Simulation summary

With DFT (PBEsol), we obtain for neutral He in an interstitial position in ZrWGe [Pnma, orthorhombic] (24-atom supercell, referenced to the pure elements) an E_form of 4.09 eV.
With HSE06 hybrid DFT, we obtain for a neutral Fe vacancy in Fe₃Al₂Si [P6₃/mmc, hexagonal] (36-atom supercell, referenced to the pure elements) (remark: doubtful: it includes the strain energy of another functional's geometry) an E_form of 1.31 eV.